Crystal, Space group, System, Method, Remark, "Solution energy (Mo-rich, Re from bulk Re) [eV]", "Solution energy (Si-rich, Re from bulk Re) [eV]"
MoSi2 (moly disilicide), #139, "Re atom occupying a Si lattice site (Re_Si), chemical potentials bounded by the elemental phases or spontaneous vacancy formation, competing compounds not considered", RPBE on r2SCAN geometries, not checked against measurements; may not be converged with the cell's size, 3.18, 3.87